First-principles data

Within r2SCAN, the C-decorated (21-31) twin boundary of hcp-Ru (interstitial solute, areal density 1.07 nm⁻²) is found to have a nearest-neighbour C–Ru spacing (minimum) of 2.02 Å, a carbon solute charge by Bader partitioning of -0.82 e and a change in grain boundary normal expansion with respect to the clean boundary of 0.04 Å.